DFT results

| formula | space group | system | theory | result |
|---|---|---|---|---|
| RhCo4 | C2/m | - | r2SCAN | density of states within about 0.4 eV of the Fermi level 0.867 states/eV per atom; spin polarisation near the Fermi level -67.11 %; largest spin moment on one atom 1.943 μB |
| tetragonal Cr<sub>4</sub>Ga intermetallic | I4/m, #87 | - | PET-OMat-S (machine-learned potential) | formation energy 0.0 eV/atom |
| rhombohedral V<sub>3</sub>Mo<sub>3</sub>Sn<sub>2</sub> intermetallic | R-3, #148 | 2 + 2 superlattice | PBEsol | density of states within about 0.4 eV of the Fermi level 0.590 states/eV per atom; shear modulus (Hill average) 98.62 GPa; Young's modulus (Hill average) 255.6 GPa; Poisson's ratio (Hill average) 0.296; longitudinal speed of sound in a polycrystal 6.105 km/s; transverse speed of sound in a polycrystal 3.287 km/s |
| orthorhombic AgGa<sub>3</sub>AsPSe<sub>2</sub> | Pmm2, #25 | 1 + 1 superlattice | PBEsol | volume 23 Å³/atom |
| Pb2Sn2TeSSe2 | Cm, No. 8 | 1/1 SL | optB88-vdW | mean electron effective mass 0.21 m_e |
| monoclinic Ni<sub>3</sub>Au intermetallic | C2/m, #12 | - | MACE-MPA-0 (machine-learned potential) | formation energy 0.1 eV/atom |
| orthorhombic Ca<sub>2</sub>Al<sub>2</sub>Ga<sub>2</sub>SnGe | Cmmm, #65 | 1 + 1 superlattice | PBEsol | computed band gap 0.0 eV |
| CaZnP | C2/m | - | HSE06 | median energy of the optical transitions 4.286 eV |